Calculated properties

Ru in place of one N atom in the top plane of the N-terminated ε-TaN(10-11) surface was studied in rev-vdW-DF2, where its vertical position of Ru above the clean surface's outermost atoms equals 0.75 Å, its Ru displacement from the ideal lattice site equals 0.78 Å, its shortest d(Ru–Ta) equals 2.44 Å, its Bader net atomic charge Q(Ru) equals -0.95 e and its maximum host-atom displacement equals 0.04 Å.

Within r2SCAN+rVV10, the band of the bend of CH bonded to two C and Hf (mixed with the rock of CH3 bonded to N; the 3rd highest in wavenumber of 6 such; 2 modes per cell) at the reacting site after the step O-H* + HfCp(NMe2)3 → O-Hf(C5H5)(NMe2)2* + HNMe2 on α-cristobalite SiO$_2$(101) surface with 4.9 single silanol groups per nm² (1.6 nm² per periodic cell) (remark: such values missed their lab check in r2SCAN+rVV10; the product may have lower forms) is found to have a lower end of the band's harmonic frequency range of 1084 cm⁻¹ and a harmonic wavenumber of the highest mode in the band of 1098 cm⁻¹.

An F atom (bonded to Hf; one of 2 alike) of intact adsorbed HfF4 on hydroxylated ($\bar{1}$11) surface of monoclinic HfO$_2$ with 2.3 terminal and 2.3 bridging OH groups per nm² (adsorbate coverage of 0.76 per nm²) was studied in r2SCAN+rVV10, where its F-Hf bond distance equals 1.91 Å and its height along the surface normal, measured from the adsorbate-free slab's topmost heavy atom equals 1.9 Å.

One H2O molecule in amorphous Ta2O5 (at one cell's lowest site, centred 2.19 Å from the nearest atom of the undisturbed glass, closest contact H to O 2.04 Å) was studied in r2SCAN on r2SCAN+rVV10 geometries (remark: not checked against measurements; a learned potential made the glass; for the intact gas, which may also react with the glass), where its dissolution energy (referenced to the free gas, negative if favorable) equals -0.54 eV.